{"formula": "VMnNi₂", "sg": "P4/mmm, No. 123", "xc": "DFT-r2SCAN", "avg. Bader charge (V) [e]": 0.96, "avg. Bader charge (Mn) [e]": 0.27, "avg. Bader charge (Ni) [e]": -0.61}
{"formula": "Fr2TlCl3", "sg": "R-3c", "xc": "r2SCAN+rVV10", "avg. Bader charge (Fr) [e]": 0.86, "avg. Bader charge (Tl) [e]": 0.73, "avg. Bader charge (Cl) [e]": -0.82}
{"formula": "Pd4In", "sg": "C2/m", "xc": "DFT-r2SCAN", "avg. Bader charge (Pd) [e]": -0.21, "avg. Bader charge (In) [e]": 0.83}
{"formula": "K3IF8", "sg": "I4/mmm", "xc": "DFT-r2SCAN", "avg. Bader charge (K) [e]": 0.90, "avg. Bader charge (I) [e]": 3.01, "avg. Bader charge (F) [e]": -0.72}
{"formula": "La₃Ge₃Si", "sg": "Imm2, No. 44", "xc": "DFT-r2SCAN", "avg. Bader charge (La) [e]": 1.31, "avg. Bader charge (Ge) [e]": -1.07, "avg. Bader charge (Si) [e]": -0.72}
{"formula": "Sr₉In₃O₂", "sg": "P3̄m1, No. 164", "xc": "DFT-r2SCAN", "avg. Bader charge (Sr) [e]": 1.23, "avg. Bader charge (In) [e]": -2.48, "avg. Bader charge (O) [e]": -1.56}
{"formula": "BaPtBiSb", "sg": "Cmcm, No. 63", "xc": "r2SCAN+rVV10", "avg. Bader charge (Ba) [e]": 1.29, "avg. Bader charge (Pt) [e]": -1.04, "avg. Bader charge (Bi) [e]": -0.53, "avg. Bader charge (Sb) [e]": 0.27}
{"formula": "LaCoNiSi₂", "sg": "I4̄m2, No. 119", "xc": "DFT-r2SCAN", "avg. Bader charge (La) [e]": 1.52, "avg. Bader charge (Co) [e]": -0.38, "avg. Bader charge (Ni) [e]": -0.52, "avg. Bader charge (Si) [e]": -0.31}
{"formula": "Cs₃BiPu₂Te₆", "sg": "C2/m, No. 12", "xc": "r2SCAN+rVV10", "avg. Bader charge (Cs) [e]": 0.75, "avg. Bader charge (Bi) [e]": 0.91, "avg. Bader charge (Pu) [e]": 1.63, "avg. Bader charge (Te) [e]": -1.07}
{"formula": "YMn₄B", "sg": "P6/mmm, No. 191", "xc": "DFT-r2SCAN", "avg. Bader charge (Y) [e]": 1.60, "avg. Bader charge (Mn) [e]": -0.10, "avg. Bader charge (B) [e]": -1.20}
{"formula": "Sc₂MgGa₂", "sg": "P4/mbm, No. 127", "xc": "DFT-r2SCAN", "avg. Bader charge (Sc) [e]": 1.44, "avg. Bader charge (Mg) [e]": 1.18, "avg. Bader charge (Ga) [e]": -2.03}
{"formula": "MnIn₁₂", "sg": "Im3̄, No. 204", "xc": "DFT-r2SCAN", "avg. Bader charge (Mn) [e]": 0.36, "avg. Bader charge (In) [e]": -0.03}
{"formula": "Ca₃RhZn", "sg": "Pmmn, No. 59", "xc": "DFT-r2SCAN", "avg. Bader charge (Ca) [e]": 1.24, "avg. Bader charge (Rh) [e]": -2.36, "avg. Bader charge (Zn) [e]": -1.36}
{"formula": "LaPuBr₅", "sg": "P2₁/m, No. 11", "xc": "r2SCAN+rVV10", "avg. Bader charge (La) [e]": 1.85, "avg. Bader charge (Pu) [e]": 1.63, "avg. Bader charge (Br) [e]": -0.69}
{"formula": "CuZnMo₂O₈", "sg": "P1, No. 1", "xc": "r2SCAN+U", "avg. Bader charge (Cu) [e]": 1.38, "avg. Bader charge (Zn) [e]": 1.45, "avg. Bader charge (Mo) [e]": 2.79, "avg. Bader charge (O) [e]": -1.05}
{"formula": "CaIrB", "sg": "P6̄m2, No. 187", "xc": "DFT-r2SCAN", "avg. Bader charge (Ca) [e]": 1.39, "avg. Bader charge (Ir) [e]": -1.43, "avg. Bader charge (B) [e]": 0.04}
{"formula": "ScHf2Ge2", "sg": "P4/mbm", "xc": "DFT-r2SCAN", "avg. Bader charge (Sc) [e]": 1.37, "avg. Bader charge (Hf) [e]": 1.10, "avg. Bader charge (Ge) [e]": -1.79}
{"formula": "TaNb3Ga2C2", "sg": "P3m1", "xc": "DFT-r2SCAN", "avg. Bader charge (Ta) [e]": 1.36, "avg. Bader charge (Nb) [e]": 1.27, "avg. Bader charge (Ga) [e]": -0.68, "avg. Bader charge (C) [e]": -1.90}
{"formula": "Ni₂₃B₆", "sg": "Fm3̄m, No. 225", "xc": "DFT-r2SCAN", "avg. Bader charge (Ni) [e]": 0.07, "avg. Bader charge (B) [e]": -0.28}
{"formula": "HfPd9Bi2", "sg": "P4/mmm", "xc": "DFT-r2SCAN", "avg. Bader charge (Hf) [e]": 1.86, "avg. Bader charge (Pd) [e]": -0.34, "avg. Bader charge (Bi) [e]": 0.61}
{"formula": "C₆H₁₀O₅", "sg": "P2₁, No. 4", "xc": "r2SCAN+rVV10", "avg. Bader charge (C) [e]": 0.60, "avg. Bader charge (H) [e]": 0.23, "avg. Bader charge (O) [e]": -1.18}
{"formula": "CaGaAl", "sg": "P4/nmm, No. 129", "xc": "DFT-r2SCAN", "avg. Bader charge (Ca) [e]": 1.32, "avg. Bader charge (Ga) [e]": -1.90, "avg. Bader charge (Al) [e]": 0.58}
{"formula": "Y₂Pd₃CuGa₄", "sg": "P4̄m2, No. 115", "xc": "DFT-r2SCAN", "avg. Bader charge (Y) [e]": 1.79, "avg. Bader charge (Pd) [e]": -1.16, "avg. Bader charge (Cu) [e]": -0.34, "avg. Bader charge (Ga) [e]": 0.06}
{"formula": "Sr2LaIr", "sg": "P3m1", "xc": "DFT-r2SCAN", "avg. Bader charge (Sr) [e]": 0.60, "avg. Bader charge (La) [e]": 0.85, "avg. Bader charge (Ir) [e]": -2.05}